Task: estimate the HSE06 with spin-orbit coupling result for LaBiOS$_2$ (space group No. 129).
Answer: ΔE$_g$ (smallest vertical gap minus band gap, HSE06 with SOC) 0.00 eV and decrease in the HSE06 bandgap on including SOC 0.57 eV

Task: estimate the HSE06 with spin-orbit coupling result for K$_4$Na$_2$Hg$_3$PbSn$_2$ (space group No. 63).
Answer: ΔE$_g$ (smallest vertical gap minus band gap, HSE06 with SOC) 0.15 eV, decrease in the HSE06 bandgap on including SOC -0.46 eV and non-SOC HSE06 bandgap 0.00 eV